First-principles data

Within SevenNet-0 (machine-learned potential), CaAgGaSb2 [P3m1, no. 156] is found to have a formation energy from the elements of -0.40 eV/atom.
lithium orthogermanate [Cmcm, no. 63] was studied in MACE-MPA-0 (machine-learned potential), where its formation energy from the elements equals -2.11 eV/atom.